First-principles data

Compound; Case; Theory; Remark; Result
initially bare TiN(100), after adsorbing 11.2 O per nm²; 0.71 nm² cell; r²SCAN+rVV10; "a rebuilt layer, which a real surface needn't reach; the slab may be too thin"; "mean Bader charge of added O bonded to 2 Ti -1.10 e; average O–Ti bond length of added O bonded to 2 Ti 1.822 angstrom"
a free-standing (111) film of 2 cation layers cut from polar orthorhombic (Pca21) HfO2; polar axis c, with 1 × (OH⁻ added on the positive face and H⁺ added on the negative face) per 45 Å² cell; r²SCAN+rVV10; not checked against measurements; "mean bond length of oxygen with 2 cation neighbours on the positively polarised face 1.99 angstrom; average Bader charge on O atoms bonded to 2 cations at the positively polarized surface -1.27 e; mean bond length of oxygen with 3 cation neighbours on the positively polarised face 2.15 angstrom; average Bader charge on O atoms bonded to 3 cations at the positively polarized surface -1.32 e; mean bond length of oxygen with 4 cation neighbours on the positively polarised face 2.17 angstrom; average Bader charge on O atoms bonded to 4 cations at the positively polarized surface -1.34 e"
gaseous CrO(OH); name: hydroxooxochromium; B2GP-PLYP-D3(BJ)//ωB97X-D3(BJ); "not checked against measurements; the double hybrid and the other functionals disagree; spin-contaminated"; vertical detachment energy (VDE) of the anion 2.23 eV
tetragonal (P42/nmc) Hf0.5Zr0.5O2 with Lu on 6.25% of the cation sites and compensating vacancies on 1.56% of the O sites; clamped to the polar phase's (001) plane at -2% biaxial strain, in its own lowest orientation, one quasi-random Hf15Zr15Lu2O63 cell; r²SCAN; not checked against measurements; mean optical dielectric constant 4.87
the gas-phase reaction Hf(OMe)4 → HfH(OMe)3 + HCHO; -; transition-state theory on r²SCAN-D4//PBE0-D3(BJ); "not checked against measurements; the saddle lies below the separated products"; "log10 of the high-pressure-limit rate constant in s⁻¹ at 200 °C -11.8; log10 of the high-pressure-limit rate constant in s⁻¹ at 300 °C -7.2; log10 of the high-pressure-limit rate constant in s⁻¹ at 400 °C -3.9"
the gas-phase reaction Ta(NMe2)5 + NH3 → Ta(NH2)(NMe2)4 + HNMe2; -; transition-state theory on ωB97M-V//PBE0-D3(BJ); "not checked against measurements; the barrier from the reactants' complex may be much higher"; "log10 of the pseudo-first-order rate coefficient (s⁻¹) at 200 °C under 100 Pa of the co-reactant -1.1; log10 of the pseudo-first-order rate coefficient (s⁻¹) at 300 °C under 100 Pa of the co-reactant -0.6; log10 of the pseudo-first-order rate coefficient (s⁻¹) at 400 °C under 100 Pa of the co-reactant -0.3"
SiH3(NMe2) adsorbed on bare θ-TaN(0001), ending in Ta; coverage 1.12 × 10¹⁴ cm⁻², molecular state; r²SCAN+rVV10; "this method missed its lab check; the surface is metastable, as it has a lower form; at best metastable, as a reacted form is lower in r2SCAN+rVV10"; E_slab+ads − E_slab − E_ads,free -3.96 eV
reaction Ti(CH3)2(Cp)* → Ti(CH3)2* + (Cp)* on Si-terminated C49-TiSi2(021) (axes a < c < b); -; RPBE//rev-vdW-DF2; -; activation energy from the adsorbed reactant 1.56 eV
the reaction Mo(C6H6)(CO)3(g) → Mo(s) + C6H6(g) + 3 CO(g); -; RPBE//rev-vdW-DF2; this method missed its lab check, putting depositions too far uphill; "electronic energy change of the reaction, ΔE 1.88 eV; Gibbs reaction energy at 200 °C, all gases at 1 bar each -0.38 eV; Gibbs reaction energy at 300 °C, all gases at 1 bar each -0.81 eV; Gibbs reaction energy at 400 °C, all gases at 1 bar each -1.23 eV"
amorphous InGaZnO_x (In/Ga/Zn molar ratio 10/1/1); "In atom (bonded to 5 O; 3.81 Å from the defect) at an O vacancy holding one H (charge +1; as H on metal; the missing O was bonded to 3 In; nearest metals In at 2.1 Å, In at 2.2 Å, In at 2.3 Å, In at 3.5 Å and In at 3.8 Å)"; r²SCAN; "not checked against measurements; a learned potential made the glass; without the cell's charged background, about 0.2 eV higher per unit of positive charge; with the core hole its sign may differ"; "In 1s binding energy shift without final-state effects, relative to the In average in the defect-free film -0.08 eV; defect-induced initial-state shift in the In 1s binding energy of the same atom 0.04 eV"
Si at the (20-21)[1-210] symmetric tilt grain boundary in hcp Ru; one solute atom per 0.72 nm²; r²SCAN; "not checked against measurements; the host has moments that may be an artifact"; solute energy at the most stable free-surface site on either side of the fracture, relative to substitutional solution in bulk Ru (negative = segregates) -1.58 eV
H_i in low-density a-InGaZnO4 (ρ = 5.24 g/cm³); -; r²SCAN; "a learned potential made the glass; not checked against measurements; the RPA puts such levels lower in energy; some of its traps are shallow in r2SCAN, and may ionise in a larger cell"; σ over samples of E(+1/-1), each charge state at its most stable site 0.15 eV